| crystal | system | method | remark | result |
|---|---|---|---|---|
| amorphous In-Ga-Zn oxide (In:Ga:Zn = 1:2:1) | O atom (bonded to 2 In and 1 Ga; 3.56 Å from the defect) at an O vacancy holding two H (charge 0; as two H on metals; the missing O was bonded to 1 Ga and 3 Zn; nearest metals Zn at 1.7 Å, Zn at 1.9 Å, Zn at 1.9 Å, Ga at 2.4 Å and In at 3.5 Å) | LAK on r²SCAN geometries | such values missed their lab check; a learned potential made the glass; includes a lasting rearrangement of the glass | C_Q(¹⁷O) 4.53 MHz |
| amorphous InGaZnO4 of low density (5.24 g/cm³) | O atom (bonded to 1 Ga and 2 Zn at 1.87 to 1.91 Å), defect-free, quenched sample 4 | LAK on r²SCAN geometries | such values missed their lab check; a learned potential made the glass | C_Q(¹⁷O) 4.83 MHz |
| amorphous In-Ga-Zn oxide (In:Ga:Zn = 1:3:2) | O atom (bonded to 2 In, 1 Ga and 1 Zn; 3.79 Å from the defect) at an O vacancy holding one H (charge +1; as H on metal; the missing O was bonded to 1 In, 1 Ga and 1 Zn; nearest metals Zn at 1.7 Å, Ga at 2.0 Å, In at 2.6 Å, Ga at 3.1 Å and Ga at 3.2 Å) | r2SCAN meta-GGA | such values missed their lab check; a learned potential made the glass; the sign means little, as η is near 1 | C_Q(¹⁷O) 2.98 MHz; η (EFG) 0.92 |
| amorphous phase of In-Ga-Zn-O with 1:1:2 cation stoichiometry | O atom (bonded to 3 In and 1 Zn; 2.73 Å from the defect) at an O vacancy holding one H (charge -1; as H on metal; the missing O was bonded to 3 In and 1 Zn; nearest metals Zn at 1.9 Å, In at 2.2 Å, In at 2.6 Å, In at 3.1 Å and Zn at 3.7 Å) | r2SCAN meta-GGA | such values missed their lab check; a learned potential made the glass; metals trap two of the electrons, and in HSE06 such forms are almost never as stable as charge +1; includes a lasting rearrangement of the glass | C_Q(¹⁷O) 4.45 MHz; η (EFG) 0.54 |
| amorphous In-Ga-Zn oxide (In:Ga:Zn = 2:1:1) | O atom (bonded to 1 In, 2 Ga and 1 Zn; to 1 In and 2 Ga without the defect; 3.40 Å from the defect) at an O vacancy (charge +2; the missing O was bonded to 2 Ga and 1 Zn; nearest metals Zn at 2.0 Å, Ga at 2.2 Å, Ga at 2.3 Å, Ga at 2.5 Å and Ga at 3.3 Å) | r2SCAN meta-GGA | such values missed their lab check; a learned potential made the glass | C_Q(¹⁷O) 3.44 MHz; η (EFG) 0.84 |
| non-crystalline In-Ga oxide of metal composition In:Ga = 3:1 | O atom (bonded to 4 In; 2.86 Å from the defect) at interstitial H (charge +1; as a hydroxyl; nearest metals Ga at 2.3 Å, In at 2.6 Å, In at 2.8 Å, In at 3.0 Å and In at 3.0 Å) | LAK on r²SCAN geometries | such values missed their lab check; a learned potential made the glass | C_Q(¹⁷O) 3.14 MHz |
| amorphous phase of In-Ga-Zn-O with 3:1:2 cation stoichiometry | O atom (bonded to 2 In, 1 Ga and 1 Zn at 1.86 to 2.30 Å), quenched, defect-free, sample ID 7 | LAK on r²SCAN geometries | such values missed their lab check; a learned potential made the glass | C_Q(¹⁷O) 2.55 MHz |
| non-crystalline In-Zn oxide of metal composition In:Zn = 2:1 | O atom (bonded to 3 In; 3.06 Å from the defect) at interstitial H (charge -1; as a hydroxyl; nearest metals In at 2.5 Å, In at 2.8 Å, In at 2.8 Å, In at 3.1 Å and In at 3.4 Å) | LAK on r²SCAN geometries | such values missed their lab check; a learned potential made the glass; metals trap two of the electrons, and in HSE06 such forms are almost never as stable as charge +1; includes a lasting rearrangement of the glass | C_Q(¹⁷O) 3.02 MHz |
| amorphous phase of In-Ga-Zn-O with 2:3:1 cation stoichiometry | O atom (bonded to 1 In and 2 Ga; to 1 In, 2 Ga and 1 Zn without the defect; 3.84 Å from the defect) at interstitial H (charge -1; as a hydroxyl; nearest metals Ga at 2.5 Å, In at 2.5 Å, Ga at 2.6 Å, Ga at 3.0 Å and Ga at 3.0 Å) | r2SCAN meta-GGA | such values missed their lab check; a learned potential made the glass; it may ionize in a larger cell; metals trap two of the electrons, and in HSE06 such forms are almost never as stable as charge +1 | C_Q(¹⁷O) 4.35 MHz; η (EFG) 0.77 |
| Ga₂O₃ in the amorphous phase | O atom (bonded to 4 Ga at 1.86 to 2.08 Å), quenched, defect-free, sample ID 4 | HSE06 on r²SCAN geometries | such values missed their lab check; a learned potential made the glass | C_Q(¹⁷O) 4.44 MHz |
| amorphous In2O3 | O atom (bonded to 4 In; 3.10 Å from the defect) at interstitial H (charge -1; as a hydroxyl; nearest metals In at 2.6 Å, In at 2.7 Å, In at 3.0 Å, In at 3.1 Å and In at 3.2 Å) | HSE06 on r²SCAN geometries | such values missed their lab check; a learned potential made the glass; it may ionize in a larger cell; metals trap two of the electrons, and in HSE06 such forms are almost never as stable as charge +1; includes a lasting rearrangement of the glass | C_Q(¹⁷O) 2.46 MHz |
| amorphous In-Zn oxide (In:Zn = 1:3) | O atom (bonded to 3 Zn; 2.98 Å from the defect) at an O vacancy (charge 0; the missing O was bonded to 4 Zn; nearest metals Zn at 1.5 Å, Zn at 1.9 Å, Zn at 2.2 Å, Zn at 2.3 Å and Zn at 3.3 Å) | LAK on r²SCAN geometries | such values missed their lab check; a learned potential made the glass; includes a lasting rearrangement of the glass | C_Q(¹⁷O) -3.49 MHz |